{"compound": "reaction AlH(N(CH3)3)* → Al(N(CH3)3)* + H* on Al-terminated D023-ZrAl3(110)", "method": "rev-vdW-DF2", "remark": "this method missed its lab check", "barrier height from the adsorbed reactant to the transition state [eV]": 0.37}
{"compound": "a-In-Zn-O (cation ratio In:Zn = 1:2)", "system": "In atom (with a share of the trapped electrons; neighbours O at 2.09, 2.19, 2.23 and 2.26 Å; nearest metal Zn at 2.94 Å; 1.9 Å from the defect) at an O vacancy (charge 0; the missing O was bonded to 1 In and 2 Zn; nearest metals Zn at 1.6 Å, Zn at 1.6 Å, In at 1.9 Å, Zn at 3.3 Å and Zn at 3.4 Å)", "method": "DFT (r2SCAN)", "remark": "a learned potential made the glass", "change in atomic-sphere s occupancy Δn_s (same atom, with the defect minus without)": 0.06}
{"compound": "perovskite SrTiO3 with 6 Ca for Sr and 6 Hf for Ti in 8 formula units", "system": "one quasi-random cell, stress-free, space group P1, pseudocubic axes a ≤ b ≤ c, single domain at 0 K and fixed strain", "method": "DFT-PBEsol", "remark": "the same calculation in r2SCAN+rVV10 missed its lab check; the perovskite cell's tilts and polarity may come from its cation order; the cell is polar, so this may be a frozen ferroelectric's response; omits the quantum motion that keeps real SrTiO3 non-polar", "smallest principal component of the static permittivity tensor": 27.7, "median eigenvalue of the static permittivity tensor ε_s": 39.0, "highest principal value of the static permittivity tensor": 58.3}
{"compound": "monoclinic Ga₂O₃", "system": "W-on-Ga substitution, charge 0, spin 3/2, on the Ga site with 6 O at a mean 2.00 Å, about Cs symmetry, nucleus: Ga with 4 O at 1.83 to 1.87 Å, 3.33 Å from the atom with the most spin", "method": "r2SCAN on HSE06 geometries", "remark": "rough, as it's sensitive to the k-mesh; the isotropic part lacks core polarization; in a test radical the isotropic part was over 25% off the all-electron value", "gallium-69 contact hyperfine constant [MHz]": 16.0, "anisotropic part (A∥ − a_iso)/2 of the ⁶⁹Ga hyperfine interaction [MHz]": 0.66}